First-principles data

crystal & system & theory & remark & result \\
\hline
clean Pt(111) & one impact of a neutral 6.8 eV Xe atom, 45° off-normal incidence, aimed along a line 1.40 Å from one top-layer Pt atom and 1.12 Å from another, substrate temperature 0 K & r2SCAN molecular dynamics & not checked against measurements; one trajectory, not a mean & kinetic energy of the scattered Xe 3.80 eV; energy ratio E1/E0 of the scattered Xe projectile 55.9 %; θf (scattered Xe, from normal) 55 °; angle between the incident and final velocities of the scattered Xe 80 ° \\
polar orthorhombic (Pca21) ZrO2 with Ba on 3.12% of the cation sites and compensating vacancies on 1.56% of the O sites & uniform cation-plane-crossing switching path through Pbcm (oxygen crosses), (001) film, ε_biax = +1%, one quasirandom Zr31BaO63 cell & HSE06 on r2SCAN+rVV10 geometries & - & calculated bandgap energy (at the transition state) 4.7 eV \\